Simulation summary

the aqueous cleavage of the Zr-O bond of Zr(OSiH3)2(OH)-OSiH3 (a cluster model of a silicate of Zr) by H3PO4 (3 further explicit waters, etchant at 1 mol/L, an alternative to the lowest path found, a path on which the metal first binds the new group) was studied in ωB97M-V/C-PCM//B3LYP-D4 (remark: this method missed its lab check; rough, as a constrained structure stands in for a saddle; the metal has fewer neighbors than in many solids, so may react far more easily than its film; the metal may hold too few waters; ωB97M-V's barriers on metals are below measured ones; forms with a further bridge, which can be much lower, were left out), where its activation free energy at 25 °C (largest rise from the reactants or any earlier minimum) equals 67.4 kJ/mol.